{"compound": "SiBr2 on Mo(111)", "method": "rev-vdW-DF2", "remark": "this method missed its lab check on binding energies", "harmonic free energy of adsorption at 10 Pa and 200 °C [eV]": -2.40, "harmonic free energy of adsorption at 10 Pa and 300 °C [eV]": -2.14, "harmonic free energy of adsorption at 10 Pa and 400 °C [eV]": -1.89}
{"compound": "CO2 on Ru(0001)", "method": "optB88-vdW//rev-vdW-DF2", "remark": "the same calculation in rev-vdW-DF2 missed its lab check on binding energies", "harmonic free energy of adsorption at 10 Pa and 200 °C [eV]": 0.69, "harmonic free energy of adsorption at 10 Pa and 300 °C [eV]": 0.93, "harmonic free energy of adsorption at 10 Pa and 400 °C [eV]": 1.17}